Task: estimate the r2SCAN+rVV10 result for Ag1 Ni1 Ru2 (#65).
Answer: density of states within about 0.4 eV of the Fermi level 1.332 states/eV per atom